First-principles data

* an O dangling bond (backed by two Hf) near the interface of amorphous HfO2 on monolayer WSe2, 1.4 Å into the amorphous HfO2 from interface 2: r²SCAN+rVV10 (remark: one site in one model; shallow levels aren't counted) stable charge across the gap of monolayer WSe2 -1 e